[ωB97M(2)//PBE0-D3(BJ)] gas-phase reaction [VCl4]2 → 2 VCl4 (remark: not checked against measurements; a ground state's spin is unsure; the dimer is a loose pair): dissociation enthalpy (T = 298 K) = 11.5 kJ/mol
[rev-vdW-DF2] surface decomposition of Ta(CH3)2* to Ta(CH2)(CH3)* + H* on the Al termination of Al3Ta(110) (remark: this method puts whole depositions too far uphill): reaction energy for separately adsorbed reactants and products = 0.33 eV